| Compound | Space group | Case | Theory | Remark | Result |
|---|---|---|---|---|---|
| H interstitial near the polar-face interfaces of SiO2 on 4H-SiC, model 3 | - | 1.7 Å into the 4H-SiC from interface 1, the Si face, (0001), of 4H-SiC against SiO2, bonded to 1 C at charge +1, bonded to 3 Si at charge -1 | hybrid DFT (HSE06) | one site in one model | total spin moment in charge state -1 0.00 Bohr magnetons; distance from the H atom to its nearest bonded neighbor, Si, in the -1 charge state 1.781 Å; partial charge of the hydrogen atom from intrinsic atomic orbitals, charge state -1 -0.31 e |
| rutile SnO2 | #136 | In dopant on a Sn site (In_Sn), net spin 1 μB at charge 0 and 0 μB at charge -1 | HSE06 + one-dimensional multiphonon theory | from an extrapolated curve; near or past the s-wave limit, so it only shows fast capture; such values missed their lab check badly, and real capture can be far faster | hole capture cross section by direct multiphonon emission at 300 K for the defect in charge state -1 1.2e-13 cm²; hole capture cross section by direct multiphonon emission at 150 K for the defect in charge state -1 1e-13 cm²; hole capture cross section by direct multiphonon emission at 450 K for the defect in charge state -1 1.2e-13 cm²; nonradiative hole capture coefficient at 300 K, direct multiphonon emission, for a centre initially in charge state -1 1.2e-06 cm³/s; Ea(σp) near 300 K, q = -1 before capture 0.01 eV |
| initially bare anatase TiO2(001) surface at an adsorbed HCl coverage of 5.5 nm⁻² | - | 1.28 nm² cell | r2SCAN+rVV10 | a rebuilt layer, which a real surface needn't reach; from a provisional projection; the starting surface has a lower form | initial-state average ICOHP of the back bonds to O left unbroken, for surface Ti that gains 1 added Cl neighbors -4.77 eV; mean ICOHP per intact Ti–O back bond in the modified surface, surface Ti carrying 1 added Cl -4.66 eV |
| second intermediate in the aqueous cleavage of the Si-Si bond of Si(NH2)3-SiH3 (a cluster model of silicon-rich nitride) by HF2⁻ | - | 3 further explicit waters, etchant at 1 mol/L, associative path; at this point: adduct | ωB97M-V/SMD//B3LYP-D4 | - | Si-Si Wiberg bond order (bond to the leaving group) 0.78; net atomic charge of the silicon centre from intrinsic atomic orbitals 1.52 e; leaving-silicon IAO charge 0.17 e |
| reaction Ru(EtCp)2* → Ru(cyclo[C(CHCH3)CHCHCHCH])(EtCp)* + H* on Ru(0001) precovered with 7.5 CO per nm² | - | 1.59 nm² cell | harmonic transition-state theory on r2SCAN+rVV10//rev-vdW-DF2 | the same calculation in rev-vdW-DF2 missed its lab check on clean surfaces' barriers; may be too fast, as any rise to the separated fragments isn't counted | log₁₀ of the forward rate constant kf (s⁻¹) at 200 °C 9.2; log₁₀ of the forward rate constant kf (s⁻¹) at 300 °C 9.9; log₁₀ of the forward rate constant kf (s⁻¹) at 400 °C 10.3 |
| thermal ALD of Co on Co(0001) from Co(Me-amd)2, then O3 | - | doses: 10 Pa for 2 s then 100 Pa for 10 s, with 5 s purges, Me-amd: N,N'-dimethylacetamidinate | a mean-field microkinetic model on optB88-vdW//rev-vdW-DF2 (worse than guessing on published processes) | this model missed its lab check; the growth of metal is probably false, as such processes give oxides; the model has no sink for the precursor's carbon, so any that stays limits growth; saturation is unsure, as dense layers rebuild the surface; self-limited growth, with solid Co3O4 favoured | net Co gain per ALD cycle at a substrate temperature of 300 °C 1.5 atoms/nm² |
| the aqueous oxidation of the Si-Sb bond of SiH2(OH)-SbH2 (a cluster model of antimony-doped silicon) by H2O2 with F⁻ | - | 3 further explicit waters, etchant at 1 mol/L, its parts already together, multistep oxidation | LC-ωPBE-D3(BJ)/SMD//B3LYP-D4 | this method missed its lab check; the vibrations don't confirm a saddle | free energy of the second transition state (Si–Sb bond breaking) relative to the isolated reactants at 25 °C 67.6 kJ mol⁻¹ |
| Si dangling bond bonded back to two Si atoms and one O atom near the interface between SiO2 and Si(001), model 3 | - | 0.7 Å into the Si from interface 2, total charge -1, reaction: Si-H + H in a bond of the channel → bare Si + H2 | HISS + transition-state theory with a kT/h prefactor | one path at one site in one model; the bonds that change differ from those named; more than one step, with one saddle converged; the same calculation in HSE06 missed its lab check | log10(k_forward [s⁻¹]), ZPE included, at 125 °C -0.8; log10(k_forward [s⁻¹]), ZPE included, at 400 °C 5.1 |
| reaction N(CH3)2* → CH3NCH2* + H* on Al-terminated D023-ZrAl3(110) | - | - | r2SCAN+rVV10//rev-vdW-DF2 | not checked against measurements | reaction energy relative to isolated adsorbed species, without coadsorbate interactions 1.07 eV |
| isolated Ga adatom on F-covered Si(111) (F bound 1:1 to the top-layer Si atoms) | - | - | DFT (PBEsol) | the same calculation in r2SCAN+rVV10 missed its lab check on barriers; an idealized termination | adatom migration barrier for hopping in the most favorable direction 0.127 eV |
| bare Ir(111) | - | band of the twist of CH2 bonded to C and Ir (mixed with the wag of CH2 bonded to C and Ir; wag of CH2 bonded to two C; one mode per cell) at the reacting site after the step Ru(EtCp)2 → C14H17Ru* + H* (Ru(EtCp)2 dissociates at a C-H bond of an ethyl's CH3), 1.0 nm² cell | r2SCAN+rVV10 | the product may have lower forms | relative weight of the specified vibration in the band 39 % |
| a Ga vacancy with added 2 H near the interface of pseudomorphic Al0.25Ga0.75N on GaN(0001) | - | 4.2 Å into the Al0.25Ga0.75N from interface 1, the Ga face, (0001), of GaN against Al0.25Ga0.75N | DFT (r2SCAN) | one site in one model; the defect moves or rebonds away from this site; a broken-symmetry spin state; not checked against measurements | binding energy w.r.t. 2 gas-phase H atoms (positive when bound), Fermi level at the valence band edge of GaN 9.24 eV |
| α-Al2O3 | - | Ca–vacancy complex (Ca_Al–V_O), charge -1, atom: Al with 5 O at 1.85 to 2.02 Å, 1.8 Å from the defect | PBEsol ΔSCF on r2SCAN geometries | such values missed their lab check, which had only other elements | ΔEB(Al 2p) relative to the perfect crystal -1.18 eV |
| TaP | #109 | unsupported 1.14-nm-thick nanosheet with (001) faces, made, 8 atomic layers, unlike faces with the top one Ta-terminated, with 9 Cl atoms/nm² adsorbed in an ordered layer on the top face | PBEsol + non-self-consistent spin-orbit coupling on rescaled r2SCAN geometries | - | Fermi-level DOS normalized per conductor atom 0.379 states/(eV atom) |
| the reaction RhCl(CO)* → RhCl* + CO* on Si-terminated MnP-type RhSi(011) (axes b < a < c) precovered with 15.2 Si per nm² | - | 1.58 nm² cell | r2SCAN+rVV10//rev-vdW-DF2 | this method puts whole depositions too far uphill; an adsorbed state may be short-lived; the surface itself rearranges | reaction energy relative to isolated adsorbed species, without coadsorbate interactions 0.49 eV |
| transition state for S diffusion into Si-terminated IrSi(011) | - | axes b < a < c, 1.3 S atoms/nm², between its most stable site up to 2.15 Å deep and that 2.15 to 4.3 Å deep | rev-vdW-DF2 | a whole plane shifted sideways, so it may depend on the slab's size | S local-mode frequency, lower of two normal to the migration path, host frozen 193 cm^-1; higher frequency of the two S modes orthogonal to the reaction coordinate in a rigid host 444 cm^-1 |
| antiferrodistortive TiSrO3 | - | Au dopant on a Ti site (Au_Ti), net spin 1 μB at charge 0 and 0 μB at charge -1 | HSE06 + one-dimensional multiphonon theory | one charge is never the lowest (negative U); depends on the cell's size; may include a distortion of the host itself; such values missed their lab check badly, and real capture can be far faster | electron capture cross-section σn at 300 K via direct multiphonon emission, defect charge q = 0 before capture 1.3e-15 cm²; electron capture cross-section σn at 150 K via direct multiphonon emission, defect charge q = 0 before capture 1.5e-15 cm²; electron capture cross-section σn at 450 K via direct multiphonon emission, defect charge q = 0 before capture 1.2e-15 cm²; direct multiphonon electron capture coefficient at 300 K for the defect in charge state 0 1.5e-08 cm³/s; Ea of the electron capture cross section around 300 K, defect initially in charge state 0 -0.01 eV |
| oxygen-doped 2H-MoTe2 (P63/mmc) at a doping concentration of 1.6×10²¹ cm⁻³ (6.25% of Te sites) | - | bulk layered crystal, periodic array of neutral dopants, at the undoped r2SCAN+rVV10 lattice, no spin-orbit coupling | HSE06 on r2SCAN+rVV10 geometries | not checked against measurements; other states lie between the host-like edges | calculated gap between occupied and unoccupied bands of the doped supercell at the sampled k-points 0.500 eV |
| non-crystalline In–Ga–Zn oxide with [In]:[Ga]:[Zn] = 5:1:6 | - | Zn atom (bonded to 5 O; to 4 O without the defect; 2.34 Å from the defect) at an O vacancy with one H 3.7 Å away (charge -1; as H on metal; the missing O was bonded to 2 In and 2 Zn; the metals nearest to the vacant site are Zn at 1.8 Å, In at 2.0 Å, Zn at 2.3 Å, In at 2.7 Å and In at 3.4 Å) | DFT (r2SCAN) | not checked against measurements; a learned potential made the glass; it may ionize in a larger cell; metals trap two of the electrons, and in HSE06 such forms are almost never as stable as charge +1; without the cell's charged background, about 0.2 eV higher per unit of positive charge; with the core hole its sign may differ | initial-state Zn 1s core-level binding energy shift relative to the Zn average in the defect-free film 0.08 eV; Zn 1s BE shift (initial state only, same atom, defective minus pristine) -0.13 eV |
| AlN(0001), with three F for every four top Al atoms, after replacing 2.0 N per nm² by 3 F each | - | 1.00 nm² cell | RPBE//r2SCAN+rVV10 | a rebuilt layer, which a real surface needn't reach; the polar slab has an unscreened field | change in vacuum level on surface modification, aligned to the potential in the slab interior -0.46 eV |
| initially bare m-WO3(001) after substitution of 5.5 O/nm² by 2 Cl per O removed | - | removal of one surface atom as WO2Cl2(g), 1.08 nm² cell | r2SCAN+rVV10 | not checked against measurements; a rebuilt layer, which a real surface needn't reach; an upper bound | energy required for removal at the least strongly held site found, any ligands being taken from the surface 2.99 eV |
| interfacial Zr at coincident Cu(001)/TiN(001) | - | one solute atom per 0.83 nm², matched at 13:9 surface cells, rotated by 33.7°, TiN strained by 1.5% and 1.5% | RPBE | the same calculation in r2SCAN missed its lab check; an idealized interface, with no sites tried inside the TiN | Rice-Wang strengthening energy per solute atom (positive = strengthening, negative = embrittling), solute remaining on the TiN surface 3.35 eV |
| NbN | #187 | Cd interstitial migration | DFT (r2SCAN) | - | q_Bader(Cd) at the transition state 0.21 e; transition-state cadmium magnetic moment 0.01 Bohr magnetons; V_rel (saddle point) 27.3 Å^3; shortest Cd-N interatomic distance at the saddle point 1.96 Å; shortest Cd-Nb interatomic distance at the saddle point 2.38 Å |
| amorphous InZnO_x (In/Zn = 5/1) | - | O atom (bonded to 3 In; 3.22 Å from the defect) at an O vacancy (charge +2; the missing O was bonded to 1 In and 2 Zn; nearest metals Zn at 2.0 Å, Zn at 2.1 Å, In at 2.3 Å, Zn at 3.2 Å and In at 3.6 Å) | DFT (r2SCAN) | not checked against measurements; a learned potential made the glass; without the cell's charged background, about 0.2 eV higher per unit of positive charge; with the core hole its sign may differ | initial-state O 1s core-level binding energy shift relative to the O average in the defect-free film -0.06 eV; O 1s BE shift (initial state only, same atom, defective minus pristine) 0.13 eV |
| zircon-type ZrSiO4 | - | Mo dopant on a Zr site (Mo_Zr) | DD-RSH-CAM | - | nearest-neighbor Mo-O distance (charge state -1) 2.09 Å; molybdenum displacement from the lattice site in the -1 charge state 0.35 Å; nearest-neighbor Mo-O distance (charge state -2) 2.20 Å; molybdenum displacement from the lattice site in the -2 charge state 0.02 Å |
| reaction Al(dmap)Cl* → Al(dmap)* + Cl* on Al-terminated NiAl(100) | - | dmap: 1-dimethylamino-2-propoxide | rev-vdW-DF2 | - | d(Al–Cl) at the transition state for the bond being cleaved 3.56 Å; magnitude of the imaginary frequency at the transition state in the rigid-slab approximation 47 cm^-1; change in forward activation energy on including zero-point energy -0.01 eV |
| surface reaction SiH3Cl* → SiH2Cl* + H* over PtSi(011), Si-terminated, axes b < a < c, with a preadsorbed Pt density of 17.7 per nm² | - | 1.58 nm² cell | harmonic transition-state theory on optB88-vdW//rev-vdW-DF2 | the same calculation in rev-vdW-DF2 missed its lab check on clean surfaces' barriers; an adsorbed state may be short-lived; the path may rise further; only an estimate, as no saddle converged; further bonds break past the saddle | base-10 logarithm of the per-site reverse rate constant in s⁻¹ at 300 °C and unit coverages 2.8 |
| an adatom of Au on free-standing monolayer TiS3 | - | - | rev-vdW-DF2 | depends on the cell's size; a carrier spreads over the cell; the same atoms are lower as another defect; such values missed their lab check | (1+/0) level relative to the valence band maximum 0.00 eV; (1+/0) level's depth below the conduction band minimum 0.30 eV; ε(+1/0) − E_vac -5.58 eV |
| the gas-phase ligand exchange MoHCl3 + SiH4 → MoH2Cl2 + SiH3Cl | - | - | PBE0-D3(BJ)//ωB97X-D3(BJ) | not checked against measurements | 298 K activation enthalpy for the triplet channel measured from the separated-reactant asymptote 77.3 kJ mol⁻¹ |
| α-cristobalite SiO2(101) with 4.9 OCH3 per nm² | - | etch step (*O)3Si(OCH3) + H2O(g) → (*O)3Si(OH) + CH3OH(g) (H2O replacing OCH3), 1.63 nm² cell | HSE06-D3(BJ)//r2SCAN+rVV10 with a ωB97M-V cluster correction | r2SCAN+rVV10 missed its lab check on barriers | energy barrier from the adsorbed reactants to the transition state 1.58 eV; transition-state energy relative to the separated reactants 1.16 eV; backward barrier from the surface-bound products 1.35 eV |
| hafnon (HfSiO4) | - | Fe dopant on a Hf site (Fe_Hf), charge -2, spin 2, about D2d symmetry, nucleus: O with 1 Si at 1.60 Å and 1 Hf at 2.03 Å, 2.39 Å from the atom with the most spin, mean of 4 alike | DD-PBE0 on HSE06 geometries | - | a_iso(¹⁷O) -5.27 MHz; A_dip(¹⁷O) (A∥ = A_iso + 2A_dip) -1.46 MHz; nuclear quadrupole coupling constant of ¹⁷O -3.41 MHz; integrated spin magnetization in the atom's Voronoi volume 0.025 electrons |
| Zn/Sn co-doped zinc-blende GaN (8.33% Zn and 8.33% Sn, as fractions of cation sites) | - | stress-free, one quasi-random Ga40Zn4Sn4N48 cell | DFT (PBEsol) | not checked against measurements | a lattice parameter 4.541 Å |